* aqueous [Ce(C4H4O4)(H2O)8]⁺, capped square antiprismatic, doublet, ligand bound by 1 carboxyl O; ligand, in any protonation state: succinate: B3LYP-D4/C-PCM with 12 explicit outer waters avg. d(Ce–O_carboxyl) 2.455 Å, mean Ce–O(aqua) distance 2.648 Å, n_HB donated to outer-shell waters 12, number of hydrogen bonds accepted from outer-sphere water molecules 8